DFT results

- β-strontium cyanamide, strained +3.6% in shear between [11-20] and [0001]: BEEF-vdW E_strained − E_unstrained 0.406 meV/atom, tangential stress 0.209 GPa
- dizirconium silicide [I4/mcm], +0.8% (001) biaxial strain: PET-OMat-S (machine-learned potential) lowest zone-centre optic mode frequency (negative when imaginary) 138.8 cm^-1
- Al2NP [P3m1]: DFT-PBEsol G_VRH 55.41 GPa, Hill-averaged Young's modulus 143.5 GPa, single-crystal elastic constant C11 185.1 GPa, single-crystal elastic constant C12 80.54 GPa, single-crystal elastic constant C13 68.69 GPa, single-crystal elastic constant C33 250.8 GPa
- Hf3SSe5 [P31m]: HSE06+D3 computed band-gap energy 1.25 eV